{"formula": "amorphous GeS2", "case": "reaction Ge-S + NH3 → Ge-NH2 + H-S of one molecule with one Ge-S bond, at one 2.22 Å bond picked as typical, with the attacked Ge bonded to 4 S, and the leaving S to 2 Ge at an angle of 100° to the bond, with the molecule beside it, before it reacts", "xc": "r²SCAN+rVV10", "remark": "a learned potential made the glass; other bonds change too", "d(Ge–S) between the attacked and leaving atoms [angstrom]": 2.22, "distance between the attacked Ge and the N of the molecule [angstrom]": 5.24, "separation of the migrating hydrogen from the molecule-derived nitrogen [angstrom]": 1.03, "r(leaving S···transferred H) [angstrom]": 3.41}
{"formula": "amorphous InGaZnO4 (cooled at 270 K/ps)", "case": "Ga atom (bonded to 5 O; 3.63 Å from the defect) at an O vacancy with one H 3.5 Å away (charge -1; as H on metal; the missing O was bonded to 1 In and 3 Zn; the metals nearest to the vacant site are In at 1.6 Å, In at 1.8 Å, Zn at 2.0 Å, Zn at 3.6 Å and In at 3.9 Å)", "xc": "DFT-r2SCAN", "remark": "not checked against measurements; a learned potential made the glass; metals trap two of the electrons, and in HSE06 such forms are almost never as stable as charge +1; includes a lasting rearrangement of the glass; without the cell's charged background, about 0.2 eV higher per unit of positive charge; with the core hole its sign may differ", "Ga 1s XPS binding energy shift (initial-state approximation) referenced to the mean of all Ga sites in the defect-free film [eV]": -0.22, "initial-state chemical shift of the Ga 1s XPS binding energy from the same atom's defect-free value [eV]": 0.06}
{"formula": "diffusion of subsurface F toward the stepped Ir(211) surface", "case": "F coverage 5.5 atoms/nm² (4 per cell), most weakly bound atom moving from its most stable subsurface site (depth ≤ 2.15 Å) to its most stable surface site, the rest staying adsorbed", "xc": "rev-vdW-DF2", "remark": "not checked against measurements; a host atom moved far off its site; metastable, as a structure with a displaced host atom lies lower; the saddle leads to a state with a displaced host atom", "effective barrier for the overall process, ZPE not included [eV]": 0.10, "zero-point energy (ZPE) contribution to the activation barrier [eV]": -0.01, "pre-exponential factor at 300 °C [s⁻¹]": 5.1e+12}
{"formula": "cubic W", "sg": "Im-3m, cubic", "case": "vacancy-mediated vanadium diffusion on the tungsten sublattice, path: the lowest for long-range travel", "xc": "DFT-PBEsol", "remark": "a rival form or path lies close; this method missed its lab check", "lowest principal value of the elastic dipole difference, saddle point minus orientation-averaged ground state (positive = expansive) [eV]": -5.7, "ΔP_2 (ΔP_1 ≤ ΔP_2 ≤ ΔP_3), principal values of the saddle-point elastic dipole minus the orientation-averaged ground-state dipole, positive = expansive [eV]": 4.4, "largest principal value of the saddle-point elastic dipole tensor relative to the orientationally averaged ground-state dipole tensor (positive for lattice expansion) [eV]": 4.5}
{"formula": "bare GaN(10-10)", "case": "band of the Ga-N stretch of N bonded to three Ga and Hf (mixed with the antisymmetric Hf-N stretch of N bonded to three Ga and Hf; symmetric Ga-N stretch of N bonded to three Ga and Hf; the lower in wavenumber of 2 such; one mode per cell) at the reacting site after the step HfCl4 → HfCl3* + Cl*, 1.0 nm² cell", "xc": "rev-vdW-DF2", "remark": "the product may have lower forms", "harmonic vibrational wavenumber ν̃ [cm⁻¹]": 437}
{"formula": "diamond (C)", "case": "Sc(C) defect, charge 0, spin 1/2, about Cs symmetry, nucleus: C with 4 C at 1.51 to 1.55 Å, 2.2 Å from the atom with the most spin, mean of 2 alike", "xc": "r²SCAN on HSE06 geometries", "site spin magnetisation (Voronoi-cell integration) [electrons]": 0.014}
{"formula": "α-Al2O3", "case": "Ta(i) defect, charge -1, spin 1, about C1 symmetry, nucleus: Ta with 5 O at 2.14 to 2.23 Å and 2 Al at 2.34 Å, part of the defect and with the most spin", "xc": "PBEsol on HSE06 geometries", "remark": "transition-metal guests' couplings missed their lab check; this charge is never the stable one; the ground state is unsure; much of the isotropic part may be the PAW potential's error; the PAW potential made test molecules' isotropic parts too large; the orbital term is left out, and may be large; the isotropic part lacks core polarization", "isotropic hyperfine coupling constant of ¹⁸¹Ta [MHz]": -111}
{"formula": "dissociation of adsorbed SiH3Cl into adsorbed SiH3 and Cl on O-covered, Si-terminated tetragonal WSi2(112) (12.9 O nm⁻²)", "case": "1.24 nm² surface supercell", "xc": "harmonic transition-state theory on r²SCAN+rVV10//rev-vdW-DF2", "remark": "the same calculation in rev-vdW-DF2 missed its lab check on clean surfaces' barriers; the surface itself rearranges; it may split as it lands; may include a further rebuilding of the surface", "log10(k_f/s⁻¹) at 200 °C": -4.9, "log10(k_f/s⁻¹) at 300 °C": -2.0, "log10(k_f/s⁻¹) at 400 °C": 0.1}
{"formula": "pre-reaction complex of the gas-phase reaction Si(CH3)3(OCH3) + SiCl(OSiH3)3 → SiCl(CH3)3 + Si(OCH3)(OSiH3)3", "case": "singlet; second reactant: a molecular model of a chloride; surface modeled: silica", "xc": "ωB97X-D3(BJ)", "entropy minus the summed entropies of the isolated reactants, all at 1 bar and 298 K [J/(mol K)]": -203.8, "Hirshfeld partial charge summed over the first reactant's atoms [e]": 0.07}
{"formula": "SiOCN (amorphous, 11 at% H, model formula Si40O40N18C10H14)", "case": "reaction Si-C + CH3OH → Si-OCH3 + H-C of one molecule with one Si-C bond, for one 1.86 Å bond taken as typical, with C (coordinated to 2 H and 2 Si, at 109°, 110° and 112° to the bond) displaced from the attacked Si (coordinated to 2 O, 1 N and 1 C)", "xc": "rev-vdW-DF2 on r²SCAN+rVV10 geometries", "remark": "not checked against measurements; the glass is a bond-switching model", "energy of the unreacted molecule adjacent to the bond vs. the isolated molecule and guest-free glass [eV]": -0.80}
{"formula": "monoclinic ZrO2", "sg": "P2_1/c, monoclinic", "case": "Co(Zr) defect, charge +1, spin 2, about C1 symmetry, nucleus: Co with 6 O at 1.73 to 2.19 Å, part of the defect and with the most spin", "xc": "DD-PBE0 on HSE06 geometries", "remark": "transition-metal guests' couplings missed their lab check; a lower, rearranged state exists; the ground state is unsure; the orbital term is left out, and may be large", "isotropic hyperfine coupling constant of ⁵⁹Co [MHz]": -68.1, "axial hyperfine interaction constant b for Co-59 (A∥ = a + 2b) [MHz]": 28.2}
{"formula": "gas-phase unimolecular decomposition of the Cr(CO)4(PH3) cation to the Cr(CO)3(PH3) cation and neutral CO", "xc": "ωB97M-V//ωB97X-D3(BJ)", "remark": "not checked against measurements; far from the other functionals; the double hybrid and the other functionals disagree; a ground state's spin is unsure", "reaction energy for dissociation at 0 K [eV]": 0.47}
{"formula": "a-SiOₓ with x = 1.75 and one extra Ir atom", "case": "E_F = E_g/2 above the VBM", "xc": "PBEsol on r²SCAN geometries", "remark": "not checked against measurements; the glass is a bond-switching model; no lower charge was tried", "most stable charge state [e]": -1}
{"formula": "Ge(100)-(2×1), with one OH and one H on each dimer, and every OH on the same side of the row", "case": "N atom (in C4H13N2Si; bonded to 2 C and Si) of the adsorbed product of the step O-H* + SiH(NMe2)3 → O-SiH(NMe2)2* + HNMe2, coverage 0.78 per nm²", "xc": "PBEsol ΔSCF on r²SCAN+rVV10 geometries", "remark": "its lab check passed, but had no case like this; the product may have lower forms", "BE(N 1s) relative to E_vac of the surface prior to adsorption (single-line experimental calibration) [eV]": 403.13}
{"formula": "amorphous In-Ga oxide (In:Ga = 1:5)", "case": "O atom (bonded to 3 Ga; 2.43 Å from the defect) at interstitial H (charge -1; as H on metal; nearest metals Ga at 1.6 Å, Ga at 2.3 Å, Ga at 2.4 Å, Ga at 2.8 Å and Ga at 3.0 Å)", "xc": "HSE06 on r²SCAN geometries", "remark": "such values missed their lab check; a learned potential made the glass; usually not the lowest form at this charge", "oxygen-17 quadrupolar coupling C_Q [MHz]": 5.92}
{"formula": "TiB2", "sg": "#191", "case": "K-for-Ti substitution, Δμi ≤ 0 and vacancy E_f ≥ 0 as the only bounds on the rich limits, no limits from other compounds", "xc": "PBEsol on r²SCAN geometries", "remark": "not checked against measurements; may not be converged with the cell's size", "K impurity formation energy in the Ti-rich limit, referenced to bulk K [eV]": 9.53, "K impurity formation energy in the B-rich limit, referenced to bulk K [eV]": 6.14}